Computed values

## MgGeF6 (magnesium hexafluorogermanate) (space group #163)
r2SCAN results
formation enthalpy: -3.14 eV per atom

## Fe2VCSn (space group #123)
WC results
remark: not the ground state; doubtful: it includes the strain energy of another functional's geometry
formation enthalpy: -0.10 eV per atom